Simulation summary

Zr4Pt2Pd2AlGa3 in #44 by hybrid DFT (HSE06) -> DOS near E_F (about ±0.4 eV) 0.505 states/eV per atom
La2Pd4Zn3In in #115, point defect Vac_La^{0}, supercell size: 30 atoms by DFT (PBEsol) -> DOS near E_F (about ±0.4 eV) 0.520 states/eV per atom
Sr8AsP5 in #82 by HSE03 -> DOS near E_F (about ±0.4 eV) 0.782 states/eV per atom
RbO8 in #123, point defect O_i^{0}, supercell size: 36 atoms by SOGGA -> DOS near E_F (about ±0.4 eV) 0.605 states/eV per atom